formula & symmetry & case & method & remark & result \\
\hline
Na2InBO4 & I-4 & - & HSE06 hybrid DFT & - & CBM effective mass 0.43 m_0 \\
MoIr₃Al₂ intermetallic & P4/mmm & - & DFT (PBEsol) & - & enthalpy of formation -0.69 eV/atom \\
NbMoW5 & Cm & +3% biaxial strain in the (001) plane, other dimensions held & r2SCAN meta-GGA & - & computed band gap 0.00 eV \\
C4Br4S3 & P-1 & - & rVV10 & doubtful & hole conductivity effective mass (directional harmonic mean) 2.649 m_0 \\
LaZn₂Si₂N & Cmmm & keeping the LaMn₂Si₂N lattice & DFT (PBEsol) & - & average nearest-neighbour interatomic distance 2.175 Å; average Zn-site bond length (2 nearest neighbors) 1.975 Å \\
YZrPt₂ intermetallic & P4/mmm & - & PET-OMAD-S (machine-learned potential) & - & enthalpy of formation -1.05 eV/atom \\
NbPdSi (niobium palladium silicide) & Pnma & - & WC & - & average DOS within approximately ±0.4 eV of the Fermi level 0.573 states/eV per atom \\
In₃Al₂B₂N₇ & I4mm & under an applied pressure of 9 GPa & r2SCAN meta-GGA & - & average DOS within approximately ±0.4 eV of the Fermi level 0.086 states/eV per atom \\
Sn₂SiSSe₅ & P3m1 & - & r²SCAN+rVV10 & - & elastic constant C13 11.33 GPa; elastic constant C33 29.00 GPa; elastic constant C44 9.22 GPa; VRH Poisson's ratio 0.253 \\
SrHfO₃ (strontium hafnium oxide) & Cmcm & - & PET-OMAD-S (machine-learned potential) & - & volume per atom 20.6 A^3/atom \\
Ti₄PtGa intermetallic & I422 & +1.6% isotropic strain within the (110) plane & r2SCAN meta-GGA & - & volume per atom 16.8 A^3/atom \\
Zr₂MoSi₂ (zirconium molybdenum silicide) & P4/mbm & - & PET-OMAD-S (machine-learned potential) & - & volume per atom 16.7 A^3/atom \\
VMoS₂Te₂ & R3m & keeping the WMoS₂Te₂ lattice & DFT-LDA & - & average DOS within approximately ±0.2 eV of the Fermi level 0.342 states/eV per atom; spin polarisation of the electronic states near the Fermi level -56.00 %; max. atomic spin moment ms 0.713 μB \\
TiIrCu₄ intermetallic & F4̄3m & +1.2% isotropic strain within the (001) plane & DFT (PBEsol) & - & average DOS within approximately ±0.2 eV of the Fermi level 0.795 states/eV per atom; strain energy 3.690 meV atom⁻¹; mean in-plane stress (negative in compression) 3.923 GPa \\
Sc₂In₂As₃F₃ & C2 & - & DFT (PBEsol) & doubtful: the gap is so narrow that the bands may be inverted & CBM effective mass 0.17 m_0 \\
Au₄CuBi₄ intermetallic & I4̄2m & - & vdW-DF3-opt1 & - & volume per atom 23.8 A^3/atom \\
LaRhNiSnSb & P4/nmm & - & PET-OMat-S (machine-learned potential) & - & volume per atom 20.9 A^3/atom \\
SbSe₂ & C2/m & - & HSE06+D3(BJ) & - & computed band gap 1.20 eV \\
AgMn₂SbTe₄ & I4̄2m & - & DFT (PBEsol) & not the ground state & elastic constant C11 44.03 GPa; elastic constant C12 33.08 GPa; elastic constant C13 31.69 GPa; elastic constant C33 40.80 GPa; elastic constant C44 -1.78 GPa; max. atomic spin moment ms 4.251 μB \\
AgNaIn₂Te₄ (silver sodium indium telluride) & I4̄2m & - & r2SCAN meta-GGA & - & enthalpy of formation -0.53 eV/atom \\
GaSc3N3As & P3m1 & - & r2SCAN meta-GGA & - & enthalpy of formation -1.19 eV/atom \\
HfTiMoCo intermetallic & P4mm & - & r2SCAN meta-GGA & doubtful: it includes the strain energy of another functional's geometry & enthalpy of formation -0.18 eV/atom \\
Ta₃Nb₄Fe intermetallic & P4/mmm & FM & r2SCAN meta-GGA & doubtful: it includes the strain energy of another functional's geometry & enthalpy of formation 0.04 eV/atom \\
C4Cl6 & C2/m & - & r²SCAN+D3(BJ) & doubtful & cell length a 8.526 Å; cell parameter along the b axis 11.02 Å; β (conventional cell) 107.3 deg \\